First-principles data

- NaYbSiO₄ (Pnma): r2SCAN shifted to the HSE06 gap onset of direct absorption at 1 per μm 4.96 eV, calculated onset above band gap 0.08 eV, onset of direct absorption at 10 per μm 5.12 eV, direct absorption at 589 nm 0.00 per μm, efficiency of an ideal solar cell 0.5 μm thick by direct absorption 0.0 %
- Ba₄InTaO₈ (Cmmm): r2SCAN shifted to the HSE06 gap onset of direct absorption at 1 per μm 5.30 eV, calculated onset above band gap 0.43 eV, onset of direct absorption at 10 per μm 5.85 eV, direct absorption at 589 nm 0.00 per μm, efficiency of an ideal solar cell 0.5 μm thick by direct absorption 0.0 %
- Mn₂VO₄(OH) (Pnma): r2SCAN+U shifted to the HSE06 gap onset of direct absorption at 1 per μm 2.88 eV, calculated onset above band gap 0.08 eV, onset of direct absorption at 10 per μm 3.07 eV, direct absorption at 589 nm 0.00 per μm, efficiency of an ideal solar cell 0.5 μm thick by direct absorption 6.0 %
- scheelite-type RbTcO4 (I41/a): r2SCAN shifted to the HSE06 gap onset of direct absorption at 1 per μm 5.04 eV, calculated onset above band gap 0.11 eV, onset of direct absorption at 10 per μm 5.10 eV, direct absorption at 589 nm 0.00 per μm, efficiency of an ideal solar cell 0.5 μm thick by direct absorption 0.0 %
- Fr₂CaBr₂Cl₂ (I4/mmm): r2SCAN+rVV10 shifted to the HSE06 gap onset of direct absorption at 1 per μm 5.76 eV, calculated onset above band gap 0.09 eV, onset of direct absorption at 10 per μm 6.58 eV, direct absorption at 589 nm 0.00 per μm, efficiency of an ideal solar cell 0.5 μm thick by direct absorption 0.0 %
- C₂₆H₁₈Br₂N₂Ni (P1̄): r2SCAN+rVV10 shifted to the HSE06 gap onset of direct absorption at 1 per μm 3.85 eV, calculated onset above band gap 0.33 eV, onset of direct absorption at 10 per μm 4.38 eV, direct absorption at 589 nm 0.00 per μm, efficiency of an ideal solar cell 0.5 μm thick by direct absorption 0.3 %
- M-terbium orthotantalate: r2SCAN shifted to the HSE06 gap (remark: 4f levels left out) onset of direct absorption at 1 per μm 6.01 eV, calculated onset above band gap 0.28 eV, onset of direct absorption at 10 per μm 6.28 eV, direct absorption at 589 nm 0.00 per μm, efficiency of an ideal solar cell 0.5 μm thick by direct absorption 0.0 %
- alpha-sodium ferrite: r2SCAN+U shifted to the HSE06 gap onset of direct absorption at 1 per μm 3.82 eV, calculated onset above band gap 0.93 eV, onset of direct absorption at 10 per μm 3.90 eV, direct absorption at 589 nm 0.00 per μm, efficiency of an ideal solar cell 0.5 μm thick by direct absorption 0.3 %
- C₁₈H₁₆Ge (C2/c): r2SCAN+rVV10 shifted to the HSE06 gap onset of direct absorption at 1 per μm 4.45 eV, calculated onset above band gap 0.02 eV, onset of direct absorption at 10 per μm 4.45 eV, direct absorption at 589 nm 0.00 per μm, efficiency of an ideal solar cell 0.5 μm thick by direct absorption 0.0 %
- C2H9MnNO7P2 (Cc): r2SCAN+U+rVV10 shifted to the HSE06 gap onset of direct absorption at 1 per μm 6.42 eV, calculated onset above band gap 0.74 eV, onset of direct absorption at 10 per μm 8.05 eV, direct absorption at 589 nm 0.00 per μm, efficiency of an ideal solar cell 0.5 μm thick by direct absorption 0.0 %
- C12H38CuN16O12 (P-1): r2SCAN+rVV10 shifted to the HSE06 gap onset of direct absorption at 1 per μm 3.60 eV, calculated onset above band gap 0.21 eV, onset of direct absorption at 10 per μm 4.70 eV, direct absorption at 589 nm 0.00 per μm, efficiency of an ideal solar cell 0.5 μm thick by direct absorption 0.8 %
- LiSrInF₆ (P312): r2SCAN shifted to the HSE06 gap onset of direct absorption at 1 per μm 7.99 eV, calculated onset above band gap 0.16 eV, onset of direct absorption at 10 per μm 8.42 eV, direct absorption at 589 nm 0.00 per μm, efficiency of an ideal solar cell 0.5 μm thick by direct absorption 0.0 %